Formula, System, Functional, Remark, Result
InP (F-43m) with Sn on 3.12% of the P sites (6.1×10²⁰ cm⁻³), "periodic array of neutral dopants, at the undoped r2SCAN+rVV10 lattice, no spin-orbit coupling", TASK on r2SCAN geometries, not checked against measurements; its carriers are neither clearly free nor bound; the valence band edge is ill-defined, "calculated centre of gravity of the minority-spin impurity band in the band gap above the top of the valence band 0.23 eV; calculated E_bottom(in-gap impurity band, minority spin) − E_VBM 0.10 eV; calculated minority-spin in-gap impurity band maximum above the valence band edge 0.38 eV; occupied fraction of the minority-spin impurity band in the gap 57 %; projection of the spin-down (minority) in-gap impurity band onto the Sn atom 24 %; combined contribution of the sites adjacent to the Sn dopant to the spin-minority defect band in the gap 19 %"
heavily Ge-doped InAlP₂ (P-4m2) with 6.25% substitution on the Al sublattice (6.8×10²⁰ cm⁻³), "ordered alloy, periodically repeated neutral dopants, lattice constants fixed at the undoped r2SCAN values, no SOC", TASK on r2SCAN geometries, not checked against measurements, "calculated centre of gravity of the minority-spin impurity band in the band gap above the top of the valence band 2.30 eV; calculated E_bottom(in-gap impurity band, minority spin) − E_VBM 2.15 eV; calculated minority-spin in-gap impurity band maximum above the valence band edge 2.38 eV; occupied fraction of the minority-spin impurity band in the gap 0.0 %; projection of the spin-down (minority) in-gap impurity band onto the Ge atom 30 %; combined contribution of the sites adjacent to the Ge dopant to the spin-minority defect band in the gap 43 %"
InP (F-43m) at 6.25% Pb occupancy of the In site (1.2×10²¹ Pb atoms per cm³), "non-SOC calculation, ordered array of charge-neutral dopants, undoped r2SCAN+rVV10 cell parameters", TASK on r2SCAN geometries, not checked against measurements; its carriers are neither clearly free nor bound, "calculated centre of gravity of the minority-spin impurity band in the band gap above the top of the valence band 1.57 eV; calculated E_bottom(in-gap impurity band, minority spin) − E_VBM 1.22 eV; calculated minority-spin in-gap impurity band maximum above the valence band edge 1.66 eV; occupied fraction of the minority-spin impurity band in the gap 2 %; projection of the spin-down (minority) in-gap impurity band onto the Pb atom 28 %; combined contribution of the sites adjacent to the Pb dopant to the spin-minority defect band in the gap 49 %"
AlSb (F-43m) at 6.25% C occupancy of the Al site (1.1×10²¹ C atoms per cm³), "non-SOC calculation, ordered array of charge-neutral dopants, undoped r2SCAN+rVV10 cell parameters", r2SCAN, not checked against measurements, "calculated centre of gravity of the minority-spin impurity band in the band gap above the top of the valence band 0.77 eV; calculated E_bottom(in-gap impurity band, minority spin) − E_VBM 0.34 eV; calculated minority-spin in-gap impurity band maximum above the valence band edge 0.89 eV; occupied fraction of the minority-spin impurity band in the gap 28 %; projection of the spin-down (minority) in-gap impurity band onto the C atom 16 %; combined contribution of the sites adjacent to the C dopant to the spin-minority defect band in the gap 48 %"